r2SCAN predicts that Li4SrN2 (I4_1/amd, no. 141) (evaluated at temperature T = 600 K) has a median speed (heat carriers along the best direction) of 3.1 km/s and a median lifetime (heat carriers along the best direction) of 1.2 ps.